Simulation summary

Task: estimate the MACE-MPA-0 (machine-learned potential) result for AlGaO2 [Imm2] (remark: doubtful: the cell and its end members may not have kept one structure).
Answer: formation energy referenced to the Immm phases of GaO and AlO -39.82 meV atom⁻¹

Q: What does r2SCAN0 give for AlGa3O4 [C2] (remark: doubtful: it includes the strain energy of another functional's geometry)?
A: The formation energy referenced to the Immm phases of GaO and AlO is -28.91 meV atom⁻¹.